wet-etch cleavage of the Si-C bond of SiF3-CH2F by HF2⁻ in water (cluster stand-in for an as-deposited or plasma-exposed low-k film), 3 added explicit waters, c(etchant) = 1 mol/L, along the associative path / PBE0-D3(BJ)/SMD//B3LYP-D4 (remark: this method missed its lab check; the change with temperature is unreliable) / log10 of the Eyring rate per bond in s⁻¹ (80 °C, 1 mol/L of etchant): -2.3
the aqueous oxidation of the Si-Si bond of Si(SiH3)F2-SiH3 (a cluster model of silicon) by H2O2, no further explicit waters, etchant at 1 mol/L, one-step oxidation / ωB97M-V/C-PCM//B3LYP-D4 (remark: this method missed its lab check; the change with temperature is unreliable; a closed shell was kept, though an open one is lower; probably too high, as this functional overestimates saddles with a long O-O bond) / log10 of the Eyring rate per bond in s⁻¹ (80 °C, 1 mol/L of etchant): -8.7
aqueous cleavage of the Si-C bond of Si(OH)F2-CH2SiH3 (a cluster model of SiC or SiCO) by water (helped by ethylenediamine), 3 added explicit waters, c(etchant) = 1 mol/L, along the associative path / r²SCAN-D4/SMD//B3LYP-D4 (remark: this method missed its lab check; the change with temperature is unreliable) / log10 of the Eyring rate per bond in s⁻¹ (80 °C, 1 mol/L of etchant): -5.1
germanium-silicon bond oxidation by an aqueous etchant of H2O2 plus NH3 in the Ge(SiH3)2(OH)-SiH3 cluster used to model SiGe, 3 more explicit waters, c(etchant) = 1 mol/L, etchant preassembled, oxidation in multiple steps / ωB97M-V/C-PCM//B3LYP-D4 (remark: this method missed its lab check; the change with temperature is unreliable; ωB97M-V's barriers for Ge and SiGe are far above those from measured etch rates) / log10 of the Eyring rate per bond in s⁻¹ (80 °C, 1 mol/L of preassociated etchant): 2.9